Task: estimate the r²SCAN+rVV10 result for the ligand transfer F* + SiH2Cl2 → Cl* + SiH2FCl, which hands Cl to a top Ga atom (originally bonded to 3 F and 2 O) on fluorinated β-Ga2O3 (010) surface with an F coverage of 11.6 nm⁻² (1.37 nm² cell) (remark: the surface is metastable, as it has a lower form).
Answer: net Bader charge on the reacting Ga atom at the saddle point 2.03 e, net Bader charge on the reacting F atom at the saddle point -0.85 e, net Bader charge on the reacting Si atom at the saddle point 2.93 e and net Bader charge on the reacting Cl atom at the saddle point -0.58 e